Computed values

Compound  System  Method  Remark  Ge 3d5/2 binding energy (referenced to the vacuum level of the adsorbate-free surface, calibrated to one measured line) [eV]  Ge 3d5/2 chemical shift referenced to the substrate's own Ge 3d5/2 line [eV]  Initial-state contribution to the substrate-referenced germanium 3d5/2 binding-energy shift [eV]  Screening component of the substrate-referenced germanium 3d5/2 binding-energy shift [eV]
Ge(100)-p(2×2) (clean, buckled dimers)  surface Ge atom (bonded to 3 Ge, and to Al of the adsorbate; 0.3 Å below the adsorbate-free surface's top heavy atom) beside intact adsorbed AlMe2Cl, 0.78 nm⁻² coverage  r2SCAN ΔSCF on r2SCAN+rVV10 geometries  its lab check passed, but had no case like this; a 3p hole stands in for the 3d one; at best metastable, as a reacted form is lower  33.51  -0.29  -0.32  0.03